DFT results

crystal & space group & system & method & remark & A$_{iso}$(²⁹Si) [MHz] & anisotropic part b of the silicon-29 hyperfine interaction (where A∥ = a + 2b) [MHz] \\
\hline
diamond cubic silicon & Fd-3m, cubic & $\mathrm{Sc_{i}}$ center, charge 0, spin 3/2, about Td symmetry, nucleus: Si with 4 Si at 2.35 to 2.36 Å, 8.06 Å from the atom with the most spin, mean of 24 alike & r2SCAN on HSE06 geometries & the ground state is unsure; sensitive to the k-mesh; the isotropic part lacks core polarization & -4.05 & -0.07 \\